First-principles data

Compound & Symmetry & Method & Result \\
\hline
orthorhombic Ru2SnY2 & #71 & r²SCAN & mean Bader basin volume (Y) 15.9 Å³; mean Bader basin volume (Ru) 25.1 Å³; mean Bader basin volume (Sn) 25.4 Å³ \\
Ra2AmReO6 & Fm-3m & r²SCAN & mean Bader basin volume (Ra) 25.6 Å³; mean Bader basin volume (Am) 16.6 Å³; mean Bader basin volume (Re) 10.2 Å³; mean Bader basin volume (O) 13.2 Å³ \\
δ′-NNb & - & r²SCAN & mean Bader basin volume (Nb) 11.4 Å³; mean Bader basin volume (N) 9.9 Å³ \\
Li5Au2Tl & I4/mmm & r²SCAN & mean Bader basin volume (Li) 3.7 Å³; mean Bader basin volume (Au) 32.2 Å³; mean Bader basin volume (Tl) 50.9 Å³ \\
tetragonal PbPd2Y2 & #127 & r²SCAN & mean Bader basin volume (Y) 15.6 Å³; mean Bader basin volume (Pd) 24.9 Å³; mean Bader basin volume (Pb) 31.1 Å³ \\
tetragonal Ge3Sn & #115 & r²SCAN & mean Bader basin volume (Sn) 28.2 Å³; mean Bader basin volume (Ge) 25.0 Å³ \\
monoclinic Ru6SnTa5 & #10 & r²SCAN & mean Bader basin volume (Ta) 13.5 Å³; mean Bader basin volume (Ru) 17.8 Å³; mean Bader basin volume (Sn) 15.3 Å³ \\
orthorhombic CoCu3La4 & #25 & r²SCAN & mean Bader basin volume (La) 25.8 Å³; mean Bader basin volume (Co) 22.9 Å³; mean Bader basin volume (Cu) 23.2 Å³ \\
tetragonal CaP2Pd2 & #129 & r²SCAN & mean Bader basin volume (Ca) 13.2 Å³; mean Bader basin volume (Pd) 18.3 Å³; mean Bader basin volume (P) 18.2 Å³ \\
monoclinic AcCl6InRb2 & #14 & r2SCAN+rVV10 & mean Bader basin volume (Rb) 28.9 Å³; mean Bader basin volume (In) 31.2 Å³; mean Bader basin volume (Ac) 24.5 Å³; mean Bader basin volume (Cl) 37.8 Å³ \\
tetragonal IrPt2Rh3 & #123 & r²SCAN & mean Bader basin volume (Rh) 13.3 Å³; mean Bader basin volume (Ir) 14.7 Å³; mean Bader basin volume (Pt) 15.7 Å³ \\
rhombohedral At2Ca2Se & #166 & r2SCAN+rVV10 & mean Bader basin volume (Ca) 14.4 Å³; mean Bader basin volume (Se) 40.5 Å³; mean Bader basin volume (At) 53.3 Å³ \\
orthorhombic BaGeMgS4 & #43 & r2SCAN+rVV10 & mean Bader basin volume (Ba) 26.7 Å³; mean Bader basin volume (Mg) 6.5 Å³; mean Bader basin volume (Ge) 12.7 Å³; mean Bader basin volume (S) 33.3 Å³ \\
triclinic Hg2SSe2Tl2 & #2 & r2SCAN+rVV10 & mean Bader basin volume (Tl) 29.9 Å³; mean Bader basin volume (Hg) 24.5 Å³; mean Bader basin volume (Se) 30.9 Å³; mean Bader basin volume (S) 25.5 Å³ \\
monoclinic BaCl6Pd & #15 & r2SCAN+rVV10 & mean Bader basin volume (Ba) 25.2 Å³; mean Bader basin volume (Pd) 12.5 Å³; mean Bader basin volume (Cl) 28.4 Å³ \\
monoclinic Cu2O8Ru3 & #12 & r2SCAN+U & mean Bader basin volume (Cu) 10.1 Å³; mean Bader basin volume (Ru) 10.5 Å³; mean Bader basin volume (O) 11.3 Å³ \\
rhombohedral Be2Cl6LiRb & #148 & r2SCAN+rVV10 & mean Bader basin volume (Rb) 28.6 Å³; mean Bader basin volume (Li) 3.7 Å³; mean Bader basin volume (Be) 2.1 Å³; mean Bader basin volume (Cl) 36.0 Å³ \\
tetragonal Co2NiPd & #129 & r²SCAN & mean Bader basin volume (Co) 10.8 Å³; mean Bader basin volume (Ni) 11.4 Å³; mean Bader basin volume (Pd) 14.5 Å³ \\
layered hexagonal MgMoN2 & - & r²SCAN & mean Bader basin volume (Mg) 4.4 Å³; mean Bader basin volume (Mo) 10.6 Å³; mean Bader basin volume (N) 11.8 Å³ \\
orthorhombic NSc3Si & #63 & r²SCAN & mean Bader basin volume (Sc) 12.2 Å³; mean Bader basin volume (Si) 30.8 Å³; mean Bader basin volume (N) 14.9 Å³ \\
La2CoInGa & P4/mmm & r²SCAN & mean Bader basin volume (La) 24.5 Å³; mean Bader basin volume (Co) 16.9 Å³; mean Bader basin volume (In) 38.2 Å³; mean Bader basin volume (Ga) 24.4 Å³ \\
orthorhombic Mg6Sc5Zr & #65 & r²SCAN & mean Bader basin volume (Sc) 17.9 Å³; mean Bader basin volume (Mg) 21.3 Å³; mean Bader basin volume (Zr) 59.4 Å³ \\
orthorhombic Bi4PdRhSr2 & #38 & r2SCAN+rVV10 & mean Bader basin volume (Sr) 21.7 Å³; mean Bader basin volume (Rh) 23.8 Å³; mean Bader basin volume (Pd) 24.2 Å³; mean Bader basin volume (Bi) 34.8 Å³ \\
Sr6Au2N & P21/c & r²SCAN & mean Bader basin volume (Sr) 26.5 Å³; mean Bader basin volume (Au) 61.4 Å³; mean Bader basin volume (N) 22.1 Å³ \\